DFT results

As2S2Se (space group R3m), +1% biaxial strain in the (0001) plane / LAK / hole conductivity effective mass (directional harmonic mean): 0.485 m_e
In2AlPAs2 (space group Pm, monoclinic) / r2SCAN / hole conductivity effective mass (directional harmonic mean): 0.160 m_e / median of the optical transition energies: 4.349 eV